DFT results

r2SCAN+rVV10 gives ZrSiO4 [I41/amd] a density-of-states mass of the electrons of 10.79 mₑ, a density-of-states mass of the holes of 3.39 mₑ, an electrons' least distance to the next band, among the states near their edge of 0.00 eV, an electron mass in the lightest direction of 2.35 mₑ, an electron mass in the heaviest direction of 11.02 mₑ and a distance from the electrons' edge to the other spin's of 0.00 eV. DFT-r2SCAN gives Ga$_2$InN$_3$ [No. 36] a density-of-states mass of the electrons of 0.14 mₑ, a density-of-states mass of the holes of 2.32 mₑ, an electrons' least distance to the next band, among the states near their edge of 2.58 eV, an electron mass in the lightest direction of 0.14 mₑ, an electron mass in the heaviest direction of 0.15 mₑ and a distance from the electrons' edge to the other spin's of 0.00 eV. r2SCAN+rVV10 gives ZnMg$_2$As$_2$ [No. 156] a density-of-states mass of the electrons of 0.83 mₑ, a density-of-states mass of the holes of 0.70 mₑ, an electrons' least distance to the next band, among the states near their edge of 1.06 eV, an electron mass in the lightest direction of 0.22 mₑ, an electron mass in the heaviest direction of 0.23 mₑ and a distance from the electrons' edge to the other spin's of 0.00 eV. r2SCAN+rVV10 gives strontium dialuminate (SrAl$_4$O$_7$) [No. 15] a density-of-states mass of the electrons of 0.43 mₑ, a density-of-states mass of the holes of 6.45 mₑ, an electrons' least distance to the next band, among the states near their edge of 2.43 eV, an electron mass in the lightest direction of 0.42 mₑ, an electron mass in the heaviest direction of 0.45 mₑ and a distance from the electrons' edge to the other spin's of 0.00 eV. a calculation of effective masses (r2SCAN on HSE06's structure, without spin-orbit coupling) gives ZnMg$_3$O$_4$ [No. 221] a density-of-states mass of the electrons of 0.30 mₑ, a density-of-states mass of the holes of 6.53 mₑ, a mean hole mass of 0.92 mₑ, an electrons' least distance to the next band, among the states near their edge of 3.91 eV, an electron mass in the lightest direction of 0.31 mₑ and an electron mass in the heaviest direction of 0.31 mₑ. r2SCAN+U, without spin-orbit coupling, at 300 K gives SnNi$_{16}$Si$_{15}$O$_{48}$ [No. 1] a density-of-states mass of the electrons of 10.45 mₑ and a density-of-states mass of the holes of 4.52 mₑ. a calculation of effective masses (r2SCAN on HSE06's structure, without spin-orbit coupling) gives Mg2SnGeN4 [Pc] a density-of-states mass of the electrons of 0.23 mₑ, a density-of-states mass of the holes of 1.65 mₑ, a mean hole mass of 1.12 mₑ, an electrons' least distance to the next band, among the states near their edge of 2.30 eV, an electron mass in the lightest direction of 0.23 mₑ and an electron mass in the heaviest direction of 0.25 mₑ. r2SCAN+rVV10 gives ZnGdCsTe$_3$ [No. 63] a density-of-states mass of the electrons of 1.87 mₑ, a density-of-states mass of the holes of 0.90 mₑ, an electrons' least distance to the next band, among the states near their edge of 0.05 eV, an electron mass in the lightest direction of 0.29 mₑ, an electron mass in the heaviest direction of 8.91 mₑ and a distance from the electrons' edge to the other spin's of 0.00 eV. DFT-r2SCAN gives HgSr$_2$S$_3$ [No. 43] a density-of-states mass of the electrons of 0.30 mₑ, a density-of-states mass of the holes of 4.05 mₑ, an electrons' least distance to the next band, among the states near their edge of 0.36 eV, an electron mass in the lightest direction of 0.21 mₑ, an electron mass in the heaviest direction of 0.43 mₑ and a distance from the electrons' edge to the other spin's of 0.00 eV. DFT-r2SCAN gives Bi$_2$Ba$_2$O$_5$ [No. 14] a density-of-states mass of the electrons of 0.62 mₑ, a density-of-states mass of the holes of 1.74 mₑ, an electrons' least distance to the next band, among the states near their edge of 0.95 eV, an electron mass in the lightest direction of 0.45 mₑ, an electron mass in the heaviest direction of 0.77 mₑ and a distance from the electrons' edge to the other spin's of 0.00 eV. r2SCAN+rVV10 predicts that ZnYAsO [No. 129] has a density-of-states mass of the electrons of 1.12 mₑ, a density-of-states mass of the holes of 2.72 mₑ, an electrons' least distance to the next band, among the states near their edge of 0.00 eV, an electron mass in the lightest direction of 0.39 mₑ, an electron mass in the heaviest direction of 1.08 mₑ and a distance from the electrons' edge to the other spin's of 0.00 eV. a calculation of effective masses (r2SCAN on HSE06's structure, without spin-orbit coupling) gives lithium calcium orthosilicate (Li$_2$CaSiO$_4$) [No. 121] a density-of-states mass of the electrons of 0.51 mₑ, a density-of-states mass of the holes of 3.00 mₑ, a mean hole mass of 3.16 mₑ, an electrons' least distance to the next band, among the states near their edge of 0.64 eV, an electron mass in the lightest direction of 0.51 mₑ and an electron mass in the heaviest direction of 0.52 mₑ.